Calculated properties

According to LAK on r²SCAN geometries, an O atom (bonded to 1 In, 1 Ga and 2 Zn at 1.86 to 2.29 Å) in non-crystalline In–Ga–Zn oxide with [In]:[Ga]:[Zn] = 2:3:1 (pristine, quenched model 5) (remark: such values missed their lab check; a learned potential made the glass) has a ¹⁷O C_Q of 1.85 MHz.

According to r²SCAN, an O atom (of a hydroxyl; neighbours Ga at 1.88 Å (which has 4 O), Ga at 1.91 Å (5 O); H at 0.984 Å; 0.98 Å from the defect) at interstitial H (charge +1; as a hydroxyl; nearest metals Ga at 2.6 Å, Ga at 2.6 Å, Ga at 2.7 Å, Ga at 3.1 Å and In at 3.3 Å) in amorphous indium gallium oxide with an atomic In:Ga ratio of 1:2 (remark: such values missed their lab check; a learned potential made the glass; includes a lasting rearrangement of the glass; the sign means little, as η is near 1) has a ¹⁷O C_Q of 6.46 MHz and a quadrupolar asymmetry parameter ηQ of 0.84.

At the HSE06 on r²SCAN geometries level, an O atom (bonded to 3 Ga; 3.70 Å from the defect) at an O vacancy (charge 0; the missing O was bonded to 3 Ga; nearest metals Ga at 1.2 Å, Ga at 1.7 Å, Ga at 2.6 Å, Ga at 3.1 Å and Ga at 3.1 Å) in amorphous gallium zinc oxide with an atomic Ga:Zn ratio of 5:1 (remark: such values missed their lab check; a learned potential made the glass; includes a lasting rearrangement of the glass) shows a ¹⁷O C_Q of 4.52 MHz.

According to LAK on r²SCAN geometries, an O atom (bonded to 2 Ga and 1 Zn at 1.80 to 1.99 Å) (the lower in coupling of 2 such) in amorphous Ga-Zn oxide (Ga:Zn = 2:1) (defect-free, quenched sample 3) (remark: such values missed their lab check; a learned potential made the glass) has a ¹⁷O C_Q of -4.72 MHz.